DFT results

Within r²SCAN molecular dynamics, the recoil ejection of F from the surface of bare p(2×2) buckled-dimer (100) surface of germanium modified by adding 3.1 HF per square nanometer (5.242 eV primary knock-on atom F in the topmost position, 1 F–Ge bond to the slab, directed along the normal toward vacuum, 1.28 nm² cell, 0 K, one simulation) is found to have a magnetic moment within the F's atomic spheres (at 7.74 fs) of 0.00 μB, a magnetic moment within the F's atomic spheres (at 16.64 fs) of 0.00 μB, a magnetic moment within the F's atomic spheres (at 27.14 fs) of 0.36 μB, a magnetic moment within the F's atomic spheres (at 40.64 fs) of 0.48 μB and a magnetic moment within the F's atomic spheres (at 57.14 fs) of 0.54 μB.